Simulation summary

* Ta₂N₃F (space group #38): DFT (r2SCAN) energy given off on taking up solid Cu 0.00 eV per Cu atom, mass that the first step takes up as Cu 0.0 %